Crystal & Space group & expt. & Theory & Remark & Result \\
\hline
PbTiF6 & R-3m, no. 166 & - & r2SCAN & - & density 5.79 g/cm³; cohesive energy 4.88 eV/atom \\
Ti2RuBeP2 & P-4m2, no. 115 & - & r²SCAN+rVV10 & - & formation energy -0.99 eV per atom \\
Ba3Ni4C16 & Fmmm, no. 69 & - & r²SCAN+rVV10 & - & density 4.25 g/cm³; energy above competing phases 89 meV/atom; cohesive energy 6.55 eV/atom; states at Fermi level 0.39 per eV per atom \\
Ca3Cd4Si2 & Cm, no. 8 & - & r2SCAN & - & density 4.90 g/cm³; energy above competing phases 52 meV/atom; cohesive energy 2.57 eV/atom; states at Fermi level 0.32 per eV per atom \\
CsTl2InF6 & R3, no. 146 & - & PBE0 & - & net magnetic moment 0.00 μB per atom \\
CaCO3 & R3m & CaCO3 (calcite, R-3c): formation enthalpy = -1206.8 kJ/mol (298 K, assessed for consistency with phase equilibria) & r2SCAN & - & formation energy -2.38 eV per atom \\
bismuth orthoborate & Pna21, no. 33 & - & HSE06 & - & calculated band gap 4.45 eV \\
Rb3Mn2OsH9 & R-3m, no. 166 & - & r²SCAN+rVV10 & - & formation energy -0.24 eV per atom \\
LiAlCr4O8 & F-43m & - & r²SCAN+U & - & largest atomic moment 2.38 μB; magnetisation 0.00 T; lead of parallel spins over the best other order -50 meV per magnetic atom \\
potassium tetrafluoroferrate(III) & Pm, no. 6 & - & PBE & - & largest atomic moment 3.77 μB; magnetisation 0.21 T; lead of parallel spins over the best other order -127 meV per magnetic atom \\
Li5GaSe4 & I-42m, no. 121 & - & HSEsol & - & formation energy -1.24 eV per atom \\
RaCa2Cl6 & P-31m, no. 162 & - & r²SCAN+rVV10 & - & density 2.98 g/cm³; energy above competing phases 47 meV/atom; cohesive energy 4.37 eV/atom \\
Mg2CoO3 & Immm, no. 71 & - & HSE06 & - & calculated band gap 4.47 eV \\
LiGdMg4Cu2 & Immm, no. 71 & - & r2SCAN & the magnetic order is undecided & largest atomic moment 7.18 μB; magnetisation 0.00 T; size of the spin polarisation at Fermi level 0.0 %; lead of parallel spins over the best other order -4 meV per magnetic atom \\
Ti2TaZnC2 & P63/mmc, no. 194 & - & r2SCAN & - & density 7.86 g/cm³; energy above competing phases 31 meV/atom; states at Fermi level 0.44 per eV per atom \\
LiAgCoF6 & Pc, no. 7 & - & r2SCAN & - & density 4.45 g/cm³; cohesive energy 3.71 eV/atom \\
Na11Mn8(PO4)P8 & C2, no. 5 & - & r2SCAN & - & density 2.96 g/cm³; energy above competing phases 43 meV/atom; cohesive energy 3.57 eV/atom \\
Rb3Y2Ta3O12 & Cm & - & r2SCAN & - & formation energy -3.06 eV per atom \\
LaSnSb4 & P21/m, no. 11 & - & r2SCAN & - & shear modulus 20 GPa; Young's modulus 52 GPa \\
CeAuAl3 & I4mm, no. 107 & - & r2SCAN & - & density 6.81 g/cm³; energy above competing phases -63 meV/atom; cohesive energy 4.31 eV/atom; states at Fermi level 0.29 per eV per atom \\
TlTaO3 & P4mm, no. 99 & - & r2SCAN & - & calculated band gap 2.60 eV \\
Cu2InAlS4 & I-42m & - & HSE06 & - & calculated band gap 1.79 eV \\
CeRuRh2B & P4/mmm, no. 123 & - & r2SCAN & - & formation energy -0.66 eV per atom \\
SrCeAlO4 & I4mm & - & r2SCAN & - & density 6.06 g/cm³; energy above competing phases -14 meV/atom; cohesive energy 6.38 eV/atom \\